Simulation summary

We ran LAK on r2SCAN geometries on a Zn atom (bonded to 4 O at 1.93 to 2.01 Å) in melt-quenched amorphous InGaZnO₄ (quench rate 270 K/ps) (undefected host, quenched structure no. 8) (remark: such values missed their lab check; a learned potential made the glass) and found that its ⁶⁷Zn NQCC (C_Q) is 23.5 MHz.